Calculated properties

Task: estimate the LC-ωPBE-D3(BJ)/SMD//B3LYP-D4 result for aqueous Si-N bond scission in Si(NH2)F2-NH2 (a cluster representing silicon nitride) by HF in the presence of H3O⁺ (extra explicit H2O: 3, etchant: 1 mol/L, preassociated, mechanism: associative) (remark: this method missed its lab check).
Answer: G(fifth intermediate, adduct) − G(separated reactants) at 25 °C -125.4 kJ mol⁻¹, G_rel of the 5th TS (Si-N bond scission, T = 25 °C, referenced to separated reactants) -59.6 kJ mol⁻¹ and Gibbs free energy of the product complex relative to the separated reactants at 25 °C -142.8 kJ mol⁻¹